Calculated properties

BaPdAgSb2 in P4/nmm by PBEsol → density of states within about 0.4 eV of the Fermi level 0.342 states/eV per atom
TiIrRh in #10, 1 + 1 superlattice by r2SCAN → density of states within about 0.4 eV of the Fermi level 0.640 states/eV per atom